DFT results

optB86b-vdW predicts that Th₃As₄ (R3̄m, rhombohedral) has an average volume per atom of 26.9 A^3/atom.
GGA-PBEsol predicts that SrGa3Si (I4mm) (remark: without LO-TO splitting) has a highest Γ-point phonon frequency of 330 1/cm.
BEEF-vdW predicts that Ga₂Ag₂S₃Se (R3m, rhombohedral) has an average volume per atom of 26.2 A^3/atom.
GGA-PBEsol predicts that VMo (Cmm2) has an average volume per atom of 14.1 A^3/atom.
DFT-LDA gives SnSi₂ (I4̄m2, tetragonal) (+1% biaxial strain in the (001) plane) a total energy per atom referenced to zero strain of 1.838 meV per atom and a mean biaxial stress (tension positive) of 1.197 GPa.
r2SCAN+D3(BJ) predicts that 1T-TiS2 (P-3m1) (-2% uniaxial strain along [11-20]) has a near-Fermi-level density of states (DOS, window half-width ≈ 0.2 eV) of 0.087 states/eV per atom, a total energy per atom referenced to zero strain of 3.587 meV per atom and a tension-positive uniaxial stress of -2.953 GPa.
GGA-PBEsol gives L12 Pt₃Hf (Pm3̄m, cubic) a near-Fermi-level density of states (DOS, window half-width ≈ 0.4 eV) of 0.144 states/eV per atom and a maximum zone-centre vibrational frequency of the computational cell of 181.3 1/cm.
r2SCAN-L predicts that GeSi₄C₄Sn (P3m1, trigonal) has a near-Fermi-level density of states (DOS, window half-width ≈ 0.2 eV) of 0.113 states/eV per atom.
r2SCAN+D3(BJ) gives PtHfSSe₃ (Pm, monoclinic) a lowest optical-branch frequency at the BZ center (negative for an imaginary mode) of 66.75 1/cm.
GGA-PBEsol predicts that Ir₃CoW₂ (R3̄m, rhombohedral) (remark: not the ground state) has a density of 19.43 g/cm³, an average nearest-neighbour interatomic distance of 2.539 Å, an a of 5.080 Å, a c-axis lattice parameter of 11.51 Å and a ⟨d⟩ from the W site to its 16 NNs of 2.937 Å.
GGA-PBEsol gives VWO5 (Amm2) (on the lattice of RuWO5) a net magnetization of 0.12 μB/atom.
r2SCAN meta-GGA predicts that Al₅NbTaTi (P4/mmm, tetragonal) has a phonon-limited basal-plane resistivity at 300 K of 13.36 μΩ·cm, a phonon resistivity ρ_ph parallel to c at T = 300 K of 36.56 μΩ·cm, a λ of 0.173 and an electronic MFP λ_e (T = 300 K) of 15.66 nm.
DFT-LDA predicts that BaLi₄P₂ (R3̄m, rhombohedral) has a theoretical energy band gap of 0.56 eV.
PBEsol+SOC predicts that In₂CdPt₉ (P3̄m1, trigonal) has a near-Fermi-level density of states (DOS, window half-width ≈ 0.4 eV) of 0.782 states/eV per atom.
HSE06 hybrid DFT predicts that W2S3Se (Imm2) (on the lattice of Sn2S3Se) (remark: doubtful: this method may have relaxed the cell to another structure than the given one) has a theoretical energy band gap of 0.70 eV.
GGA-PBEsol gives Zn₃PdBa (I4mm, tetragonal) an average volume per atom of 20.7 A^3/atom.
mBEEF predicts that MgZn5 (P-6m2) (on the lattice of MgAl5) has a near-Fermi-level density of states (DOS, window half-width ≈ 0.2 eV) of 0.283 states/eV per atom.
ωB97X predicts that Si (C2/m, monoclinic) has a theoretical energy band gap of 5.31 eV. Experimentally, Si (diamond-type) has a band gap of 1.1 eV (indirect).
GAM gives SrBaSb₂O₄Cl₂ (Amm2, orthorhombic) a m_e* of 0.84 m_e.
GGA-PBEsol predicts that AgMgBa (P4/nmm, tetragonal) has a near-Fermi-level density of states (DOS, window half-width ≈ 0.2 eV) of 0.816 states/eV per atom, a VRH shear modulus G of 7.06 GPa, an E_VRH of 19.34 GPa, an elastic tensor component C11 of 35.06 GPa, an elastic tensor component C12 of 19.95 GPa and an elastic tensor component C13 of 22.78 GPa.
HSE06 hybrid DFT predicts that K₂SrSiS₃Se (P1, triclinic) has a m_e* of 0.33 m_e.
PET-OMat-S+D3(BJ) (machine-learned potential) predicts that YScN2 (Pmmn) (+1.5% biaxial strain in the (001) plane, other dimensions held) has a total energy per atom referenced to zero strain of 7.705 meV per atom and a mean biaxial stress (tension positive) of 6.218 GPa.
GGA-PBEsol predicts that SnCdMgS₃ (P3m1, trigonal) has a m_e* of 0.27 m_e.
optB88-vdW predicts that Sn₂Au₂Ba (I4/mmm, tetragonal) (+4.5% shear strain between [110] and [001]) has a near-Fermi-level density of states (DOS, window half-width ≈ 0.2 eV) of 0.488 states/eV per atom, a total energy per atom referenced to zero strain of 3.970 meV per atom and a σ_shear of 1.075 GPa.
SOGGA gives chalcopyrite ZnSiN₂ a compression modulus of 214 GPa.
mBEEF predicts that Ag₃Lu₂Ba (P4/mmm, tetragonal) has an average volume per atom of 25.2 A^3/atom.
SevenNet-l3i5 (machine-learned potential) predicts that GaAlSe₃ (Cc, monoclinic) has a shear sound speed (polycrystalline) of 1.605 km s⁻¹ and a θ_D from elastic constants of 173.9 K.
GFN1-xTB (tight binding) gives Al4NAs3 (Amm2) (remark: doubtful: it relaxed to a cell whose proportions differ from the given one's by over 8%; without LO-TO splitting) a highest Γ-point phonon frequency of 469 1/cm.
r2SCAN meta-GGA predicts that Cu₃Ba (R3̄m, rhombohedral) has a near-Fermi-level density of states (DOS, window half-width ≈ 0.2 eV) of 0.428 states/eV per atom, a free-carrier plasma energy averaged over all directions of 4.149 eV, a Drude ħω_p (ab-plane component) of 4.854 eV, a c-axis Drude plasma frequency of 2.131 eV, a product of resistivity and electron mean free path, averaged over directions of 18.82 10⁻¹⁶ Ω m² and a resistivity–mean free path product in the basal plane of 14.82 10⁻¹⁶ Ω m².
SevenNet-l3i5 (machine-learned potential) gives Rb2Cs2ThO4 (C2/m) an average volume per atom of 26.8 A^3/atom.
r2SCAN+D3(BJ)-ATM gives Sc₂CuAgSe₄ (I4̄2m, tetragonal) a directionally averaged hole effective mass (harmonic mean) of 1.223 m_e.
MACE-MPA-0 (machine-learned potential) gives Ti4Fe (I4/m) (-0.8% biaxial strain in the (001) plane) a lowest optical-branch frequency at the BZ center (negative for an imaginary mode) of 83.10 1/cm.